Calculated properties

At the DFT-PBEsol level, MnFe₂Al₃ (No. 123) shows a density of states within about 0.4 eV of the Fermi level of 0.988 states/eV per atom, a spin polarisation near the Fermi level of -53.09 % and a largest spin moment on one atom of 2.156 μB.
At the DFT (LDA) level, HfNiCuAl (No. 44) shows a density of states within about 0.4 eV of the Fermi level of 0.460 states/eV per atom.
At the DFT-PBEsol level, Ti3Sb (Pm-3n) shows a density of states within about 0.4 eV of the Fermi level of 1.474 states/eV per atom and a highest zone-centre vibration of the computed cell of 302.2 cm⁻¹.
According to r2SCAN+SOC, WMoC2 (P-6) has a density of states within about 0.4 eV of the Fermi level of 0.206 states/eV per atom.